DFT results

crystal & system & functional & remark & isotropic hyperfine constant a(²⁹Si) [MHz] & ²⁹Si dipolar hyperfine coupling T (A∥ = a$_{iso}$ + 2T) [MHz] \\
\hline
diamond cubic silicon & complex of a N substitutional and a B substitutional, charge -1, spin 1/2, about C3v symmetry, nucleus: Si with 4 Si at 2.35 to 2.36 Å, 3.42 Å from the atom with the most spin, mean of 3 alike & hybrid DFT (HSE06) & sensitive to the k-mesh; the isotropic part lacks core polarization & -54.7 & -2.93 \\